Within LAK on r²SCAN geometries, an O atom (bonded to 2 In and 2 Zn; 3.62 Å from the defect) at interstitial H (charge -1; as a hydroxyl; nearest metals Zn at 2.4 Å, In at 2.5 Å, Zn at 2.6 Å, In at 2.6 Å and Zn at 2.8 Å) in In-Zn-O in the amorphous phase (In:Zn at. ratio 1:3) (remark: such values missed their lab check; a learned potential made the glass; metals trap two of the electrons, and in HSE06 such forms are almost never as stable as charge +1; includes a lasting rearrangement of the glass) is found to have a C_Q(¹⁷O) of 1.15 MHz.

Within PBEsol on HSE06 geometries, an In monovacancy in InGaZnO4 (P2/m, monoclinic) (Ga and Zn ordered in rows, charge -2, spin 1/2, on the In site with 6 O at a mean 2.19 Å, about Cs symmetry, nucleus: Ga with 5 O at 1.87 to 2.19 Å, 3.7 Å from the atom with the most spin, mean of 2 alike) is found to have a ⁶⁹Ga quadrupole coupling constant of 8.65 MHz and a spin-up minus spin-down electron count in the atom's Voronoi cell of 0.000 electrons.